Simulation summary

r²SCAN with HSE06 band edges gives molybdenum at the aluminum position (MoAl) in Al₇BN₈ [Cm, no. 8] (ordered alloy, Wyckoff 4b, NN: 4 N, d_avg = 1.90 Å, Δμi = 0 vs. pure elements) (remark: not checked against measurements) a defect formation energy with EF halfway between the VBM and CBM of 4.25 eV and a favoured charge state with the Fermi energy at the middle of the band gap of 1 e. DFT-PBEsol predicts that Al-for-Ti substitution in the TiN(001)/a-Al₂O₃/TiN(001) stack (excess O: 5.2 nm⁻²) (site coordinated to 5 N and 1 O, 2.0 Å from the electrode's surface plane at interface 1, 8.6×10¹³ cm⁻²) (remark: one site in one model; the defect moves or rebonds away from this site; includes another atom's leaving its site) has a Bader charge of the Al atom of 2.54 e. optB88-vdW//rev-vdW-DF2 predicts that the CH₃CCH* → CH₃CC* + H* step on the Ni-terminated δ-Ni₂Si(100) slab (axes b < a < c) (remark: not checked against measurements) has an energy change of the surface reaction, each species adsorbed on its own of 0.46 eV. ωB97X-D3(BJ) gives gaseous Sc(OMe)2⁻ (singlet, anion of: dimethoxoscandium) a Sc(center)–O(ligand) distance of 1.889 Å and an angle between two Sc–O bonds of 129 degrees.